First-principles data

DFT-r2SCAN predicts that K2CdGeS4 in I-42m has an average volume per atom of 24.7 Å3/atom.
MACE-MPA-0 (machine-learned potential) gives Ti2ZrCo3 in P4/mmm an average volume per atom of 14.1 Å3/atom.